Relaxed structures from a DFT study of the aqueous cleavage of the Ge-Ge bond of GeH2(GeH3)-GeH3 (a cluster model of germanium) by F⁻; no further explicit waters

They can include metastable forms and fragments. Learned potentials proposed many of the starting structures.

The reactants' complex (1 F, 3 Ge and 8 H atoms, charge -1, singlet), relaxed in B3LYP-D4 in a continuum of water:
12
pbc="F F F"
Ge -0.812 -1.832 -0.23
Ge 1.09 -0.513 0.527
Ge 0.737 1.872 0.181
F -2.966 1.377 -1.385
H -0.563 -3.34 -0.01
H -1.067 -1.602 -1.734
H -2.087 -1.438 0.544
H 2.361 -0.96 -0.232
H 1.338 -0.783 2.029
H -0.499 2.356 0.966
H 1.958 2.689 0.658
H 0.511 2.175 -1.314

The products' complex (1 F, 3 Ge and 8 H atoms, charge -1, singlet), relaxed in B3LYP-D4 in a continuum of water:
12
pbc="F F F"
Ge -0.073 0.735 1.471
Ge -0.2 1.126 -0.926
Ge 0.582 -2.532 -1.021
F -0.877 2.868 -0.968
H -1.058 -0.374 1.876
H 1.356 0.316 1.858
H -0.438 2.035 2.223
H -1.305 0.441 -1.744
H 1.101 1.376 -1.706
H 1.174 -2.594 0.475
H 0.679 -0.905 -1.041
H -0.939 -2.491 -0.497
